Compound, Space group, Method, Result
Mg2FeWO6, P1, r2SCAN+U shifted to the HSE06 gap, refractive index at long wavelengths 2.15; electronic permittivity 4.62; refractive index at 589 nm 2.31; birefringence at long wavelengths 0.076; birefringence at 589 nm 0.193; onset of direct absorption at 1 per μm 2.32 eV
SrCoN, #131, r2SCAN+SOC, "orbital moments (spins along c, Co) 0.072 μB; orbital moments (spins along a, Co) 0.045 μB"
Ba4PdPt, C2/c, r2SCAN+rVV10, nearest neighbours (Ba–Pt) 3.04 Å; nearest neighbours (Ba–Pd) 3.07 Å
Ba2FeTe3, #62, r2SCAN+rVV10, formation energy -1.40 eV per atom
Ce2NCl3, #72, HSE06, sizes of the largest moments within atomic spheres (Ce) 0.94 μB
Ti3Ir, Fm-3m, r2SCAN, plasma frequency 2.72 eV; rms Fermi velocity 2.76 ×10⁵ m/s; resistivity times mean free path 20.8 ×10⁻¹⁶ Ω m²
Ti (titanium), #166, r2SCAN, absorption of a small sphere in water (400 to 700 nm) 13 μm²/μm³; absorption of a small sphere in water (700 to 1350 nm) 4.2 μm²/μm³
La3AuN, #63, r2SCAN+rVV10, field gradient Vzz (N) 0.10 ×10²¹ V/m²; field gradient's asymmetry (N) 0.41; quadrupole coupling size (N) 0.051 MHz; highest NQR line (N) 0.043 MHz
Cu3FeSe4, #31, r2SCAN, shear modulus 17.3 GPa; Young's modulus 48.1 GPa; Poisson ratio 0.39; density 5.66 g/cm³; hydrostatic bulk modulus 70.2 GPa; universal anisotropy index 0.37
C2H8N2O3Pt, #19, r2SCAN+rVV10, formation energy -0.57 eV per atom
Ba2Ni5Sn4, #12, r2SCAN, permittivity at 633 nm (ε1) -1.3; permittivity at 633 nm (ε2) 12
KNaTaCl6, #163, r2SCAN+rVV10, site moments (Ta) 0.56 μB
Zr3Cu2Al4, #12, r2SCAN, elastic constant (C44) 96.3 GPa; elastic constant (C55) 56.0 GPa; elastic constant (C66) 91.7 GPa; elastic constant (C15) -8.0 GPa; elastic constant (C25) 10.0 GPa; elastic constant (C35) -25.4 GPa
C5H10N2O6, #4, r2SCAN+rVV10, computed band gap 5.37 eV
Ba2MgAs2, P21/c, r2SCAN+rVV10 shifted to the HSE06 gap, refractive index at long wavelengths 2.85; electronic permittivity 8.11; refractive index at 589 nm 3.60; birefringence at long wavelengths 0.088; birefringence at 589 nm 0.370; onset of direct absorption at 1 per μm 2.09 eV
Ti2Cr3Si, #166, r2SCAN, states at the Fermi level 0.94 per eV per atom